formula; space group; system; functional; work function [eV]
(11-20)-oriented NiPtFe2 surface; R-3m; film 6.5 angstroms in thickness; PBEsol; 4.62
(100)-oriented Ru2V5 surface; C2/m; film 13.9 angstroms in thickness; PBEsol; 4.03